Calculated properties

ordered CdSiP₀.₅Sb₀.₅As in #5, +1% uniaxial strain parallel to [010] | r2SCAN meta-GGA (remark: without LO-TO splitting) | highest phonon wavenumber at q = 0 (without LO–TO splitting) 446 1/cm